formula & symmetry & theory & result \\
\hline
CsScSiS4 & P21/m, No. 11 & r²SCAN+rVV10 & m_h* (∥ b) 0.46 m0; m*_h,a 9.7 m0 \\
TlBa3IrO6 & R-3c, No. 167 & DFT-r2SCAN & valence-band hole effective mass within the ab plane 7.9 m0; effective mass of holes in the c direction 1.1 m0 \\
CuUI6 & C2, No. 5 & r²SCAN+rVV10 & m_h* (12° from c*) 3.6 m0; m_h* (∥ b) 7.6 m0; hole effective mass at 12° from the a axis 15 m0 \\
RbBr2F11 & I4/mcm & DFT-r2SCAN & valence-band hole effective mass within the ab plane 26 m0; effective mass of holes in the c direction 24 m0 \\
Fr2Cu2F7 & C2/m, No. 12 & DFT-r2SCAN & hole effective mass at 9° from the a axis 4.1 m0; m_h* (9° from c*) 5.4 m0; m_h* (∥ b) 17 m0 \\
layered lithium iron dioxide & - & r²SCAN+U & valence-band hole effective mass within the ab plane 1.9 m0 \\
InVO(PO4) & P-1, No. 2 & r²SCAN+U & hole effective mass at 7° from the a axis 13 m0; m_h at 12° to [001] 21 m0 \\
Ca2YWO6 & P21/c, No. 14 & r²SCAN+U & m_h at 13° to [001] 1.9 m0; m_h* (∥ b) 2.2 m0; valence-band hole effective mass at an angle of 13° to the reciprocal axis a* 5.8 m0 \\
Cs2UI4F2 & C2/m, No. 12 & r²SCAN+U & m_h* (∥ b) 1.6 m0; m_h* (24° from c*) 2.9 m0; effective mass of holes in the [10−1] direction 6.2 m0 \\
Ca2AgO3 & C2/m, No. 12 & DFT-r2SCAN & m_h* (∥ b) 0.18 m0; hole effective mass at 17° from the a axis 3.4 m0; m_h* (17° from c*) 31 m0 \\
RbLuTe2 & P63/mmc, No. 194 & r²SCAN+rVV10 & valence-band hole effective mass within the ab plane 0.39 m0; effective mass of holes in the c direction 38 m0 \\
Ba20Ga5Ir7O44 & Pm & DFT-r2SCAN & m_h* (∥ b) 2.3 m0; m*_h,a 25 m0 \\